First-principles data

compound & case & functional & remark & bond-stretching force constant k between P and its nearest O neighbor [eV/Å²] & radial force constant k$_r$ between P and each of the 2nd to 3rd closest neighbouring O atoms [eV/Å²] & spring constant along the line from phosphorus to the 4th closest oxygen atom [eV/Å²] \\
\hline
bixbyite indium oxide & phosphorus interstitial defect ($\mathrm{P_{i}}$), defect charge of +5 & DFT-PBEsol & rough, as an atom is too loosely held to be harmonic & 30.3 & 28.2 & 26.0 \\